Calculated properties

Compound  Symmetry  Case  measured  Method  Remark  E_surf [J m-2]
gamma-TaNO  -  (001) facet, 19.2 Å thick film  -  r2SCAN meta-GGA  doubtful: it includes the strain energy of another functional's geometry  1.22
chalcopyrite magnesium silicon nitride  I4̄2d, tetragonal  (110) facet, 4.9 Å thick film  -  r2SCAN meta-GGA  doubtful: it includes the strain energy of another functional's geometry  2.25
Ba₂N (dibarium nitride)  R3̄m, rhombohedral  (101̄1) facet, 13.4 Å thick film  -  r2SCAN+D3(BJ)  doubtful: it includes the strain energy of another functional's geometry  0.35
SrIn2P2  P63/mmc  (11-20) surface, 6.2 Å film  -  PET-MAD-S 1.6+D3(BJ) (machine-learned potential)  -  1.00
MnP-type nickel monosilicide  -  (010) facet, 10.2 Å thick film  -  CHGNet 0.3.0 (machine-learned potential)  -  1.31
2H delafossite copper(I) aluminate  -  (112̄0) facet, 5.7 Å thick film  -  SevenNet-l3i5 (machine-learned potential)  -  1.15
fluorite-type nickel disilicide  -  (111) facet, 6.3 Å thick film  -  DFT-LDA  doubtful: it includes the strain energy of another functional's geometry  1.31
W₃Mo₂Si₁₀  C2/m, monoclinic  (100) facet, 8.3 Å thick film  -  PET-MAD-S 1.6 (machine-learned potential)  -  2.44
C49 titanium disilicide  -  (001) facet, 12.5 Å thick film  -  PET-OMat-S (machine-learned potential)  -  1.64
B2 CoFe  Pm-3m  (110) surface, 6.0 Å film  -  GGA-PBEsol  doubtful: it includes the strain energy of another functional's geometry  2.63
NiTi₂  Fm3̄m, cubic  (111) facet, 6.8 Å thick film  -  MACE-MPA-0 (machine-learned potential)  -  1.38
TiCu  P4/mmm, tetragonal  (110) facet, 5.6 Å thick film  -  PET-MAD-S 1.6 (machine-learned potential)  -  1.95
PtNiSi₂  Pmc2₁, orthorhombic  (010) facet, 5.9 Å thick film  -  PET-MAD-S 1.6 (machine-learned potential)  -  2.20
GeSi₂C₂Sn  Cm, monoclinic  (010) facet, 6.9 Å thick film  -  PBEsol+D3  doubtful: it includes the strain energy of another functional's geometry  1.51
NiAgCu₄  Cm, monoclinic  (010) facet, 5.5 Å thick film  -  EAM (force field)  -  1.45
Sc₂In₂AlN₅  Imm2, orthorhombic  (010) facet, 4.5 Å thick film  -  SevenNet-0 (machine-learned potential)  -  0.71
HfSnO₄  I4₁md, tetragonal  (110) facet, 9.6 Å thick film  -  r2SCAN meta-GGA  -  1.52
Mg3P2  P-3m1  (11-20) surface, 12.4 Å film  -  DFT-LDA  doubtful: it includes the strain energy of another functional's geometry  1.01
RuCo2  P-3m1  (0001) surface, 12.2 Å film  -  GGA-PBEsol  not the ground state  2.72
Ag  R-3m  (11-20) surface, 5.7 Å film  Ag (Fm-3m): mean surface energy 1.14 J/m²  SCC-DFTB (tight binding)  -  1.18
TiTaAl4  Amm2  (010) surface, 7.8 Å film  -  GGA-PBE  doubtful: it includes the strain energy of another functional's geometry  1.75
LiCoPO4  I-4  (100) surface, 11.9 Å film  -  GGA-PBEsol  doubtful  0.66
Ir₂SbAsS₂  P2₁, monoclinic  (001) facet, 5.9 Å thick film  -  PET-MAD-S 1.6 (machine-learned potential)  -  1.22
MgZnO2  R3m  (11-20) surface, 4.9 Å film  -  rigid-ion Morse (force field)  -  1.29